DFT results

Calculations on ordered InSe$_{0.75}$S$_{0.25}$ in R3m, No. 160 (-0.5% [11$\bar{2}$0] uniaxial strain) with rVV10 yield an E(ε) − E(0) of 0.121 meV atom⁻¹ and a uniaxial stress σ (positive in tension) of -0.255 GPa.